Computed values

N2OZr2 (space group I4/mmm, #139) by PET-MAD-S 1.6 (machine-learned potential) -> frequency of the lowest Γ-point optical mode (negative values denote imaginary frequencies) 159.5 cm^-1
MoSeO4 (space group Cmmm) by PET-OMat-S (machine-learned potential) (remark: not the ground state) -> frequency of the lowest Γ-point optical mode (negative values denote imaginary frequencies) -228.3 cm^-1